First-principles data

[HSE06] tetragonal ordered Mg0.5Zn0.5La (P4/mmm), substitutional Y impurity at the La site (Y_{La}), on 1 of 16 sublattice sites: density of states within about 0.4 eV of the Fermi energy = 0.776 states/eV per atom
[PBEsol] monoclinic CaIn3Bi2 (C2/c): density of states within about 0.4 eV of the Fermi energy = 0.444 states/eV per atom
[PBEsol] Hf2Ge (I4/mcm), As substituting for Ge, 1 in 8: density of states within about 0.4 eV of the Fermi energy = 0.426 states/eV per atom
[MACE-MPA-0 (machine-learned potential)] AlGa3Bi4S8 (P-1): polycrystalline transverse sound velocity = 1.966 km/s, θ_D^el = 231.5 K
[PBEsol] rhombohedral Nb2Mn3Pt (R-3m), neutral antisite Mn on the Pt sublattice (Mn_{Pt}), pure-element reservoirs, 24-atom supercell: formation energy E_f = 0.90 eV
[HISS] trigonal Li2UBr6 (P-31c), nanosheet, 2L (remark: not the ground state): largest on-site spin moment = 1.940 μB
[r2SCAN] rhombohedral Ba2PbB6O12 (R-3), neutral O vacancy (V_{O}) (next to 1 B), pure-element reservoirs, 42-atom supercell: formation energy E_f = 6.16 eV
[PBEsol] Mg2PN3 (Cmc21), Cd substituting for P, 12.5% Cd: total spin magnetic moment of the cell = 3 μB, largest on-site spin moment = 0.591 μB
[PET-OMat-S (machine-learned potential)] rhombohedral Ga4Al2PSb5 (R3): G_H = 29.50 GPa, VRH Young's modulus = 73.39 GPa, single-crystal elastic constant C11 = 90.00 GPa, single-crystal elastic constant C12 = 31.72 GPa, single-crystal elastic constant C13 = 20.56 GPa, single-crystal elastic constant C33 = 104.4 GPa
[PET-OMat-S (machine-learned potential)] trigonal Hf6PtTe2 (P31m), neutral Te vacancy (V_{Te}), pure-element reservoirs, 27-atom supercell: formation energy E_f = 2.93 eV
[HSE06+D3] monoclinic HfPt3Se8 (C2/m), nanosheet, layer count 1: theoretical lowest direct band-gap energy E_dir = 1.554 eV
[PBEsol] hexagonal iron (11-20) (P6/mmm), 5.7 Å slab (remark: doubtful): density of states within about 0.2 eV of the Fermi energy = 1.244 states/eV per atom, spin polarization near the Fermi level = 0.28 %, largest on-site spin moment = 2.174 μB
[HSE06] tetragonal Ru2ZnO6 (P42/mnm) (remark: doubtful: it includes the strain energy of another functional's geometry): heat of formation = -0.86 eV/atom
[BEEF-vdW] orthorhombic VRh (100) (Cmmm), 17.3 Å slab: vacuum work function = 4.70 eV
[N12] trigonal Ti6Ta2Mo (0001) (P-3), 11.2 Å slab: vacuum work function = 3.14 eV
[r2SCAN] tetragonal Rb2SrSnTe4 (001) (I-42m), 8.0 Å slab: conduction band minimum below the vacuum level = 4.09 eV